| Crystal | Symmetry | Case | Method | Electron effective mass [electron masses] |
|---|---|---|---|---|
| NbBr$_{5}$ | I4/m | - | r2SCAN | 1.04 |
| Ge2NPO | Cc | +3.6% biaxial strain in the (001) plane | PBEsol | 0.27 |